Calculated properties

Crystal  Space group  Functional  Remark  Result  experiment
TiAgCo$_2$  #123  r2SCAN  doubtful  density 8.637 g/cc; mean nearest-neighbor separation 2.611 Å; a-axis length 3.879 Å; lattice constant c 3.497 Å; ⟨d$_{NN}$⟩ (Ag site, 12-fold coordination) 2.655 Å  -
MgCdH$_4$F$_8$  #22  HSE06  -  density 3.666 g/cc; mean nearest-neighbor separation 1.289 Å; a-axis length 5.415 Å; b lattice parameter 9.580 Å; lattice constant c 10.22 Å; ⟨d$_{NN}$⟩ (Mg site, 8-fold coordination) 2.166 Å  -
Ba$_2$CoCuN  #123  r2SCAN  -  density 5.977 g/cc; mean nearest-neighbor separation 2.513 Å; a-axis length 5.698 Å; lattice constant c 3.519 Å; ⟨d$_{NN}$⟩ (Cu site, 10-fold coordination) 3.382 Å  -
Ti4SnSiC2  P-6m2  r2SCAN  -  density 5.422 g/cc; mean nearest-neighbor separation 2.298 Å; a-axis length 3.111 Å; lattice constant c 13.24 Å; ⟨d$_{NN}$⟩ (Sn site, 12-fold coordination) 3.030 Å  -
Ni$_3$S$_2$  #63  r2SCAN  -  density 6.642 g/cc; mean nearest-neighbor separation 2.280 Å; a-axis length 3.206 Å; b lattice parameter 11.05 Å; lattice constant c 6.780 Å; average distance from the S site to its first coordination shell 2.356 Å  Ni3S2 (hazelwoodite, R32): density 5.91 g/cm³ (from unit cell)
TlSbF$_8$  #38  HSE06  -  density 5.654 g/cc; mean nearest-neighbor separation 1.985 Å; a-axis length 7.253 Å; b lattice parameter 6.429 Å; lattice constant c 6.023 Å; ⟨d$_{NN}$⟩ (Sb site, 6-fold coordination) 1.903 Å  -
MoIr  Pnma  r2SCAN  -  density 16.15 g/cc; mean nearest-neighbor separation 2.714 Å; a-axis length 9.615 Å; b lattice parameter 4.428 Å; lattice constant c 5.566 Å; shortest Ir nearest-neighbor distance 2.707 Å  -
PtHg$_7$  #225  r2SCAN  -  density 15.04 g/cc; mean nearest-neighbor separation 3.149 Å; a-axis length 8.906 Å; ⟨d$_{NN}$⟩ (Hg site, 12-fold coordination) 3.149 Å  -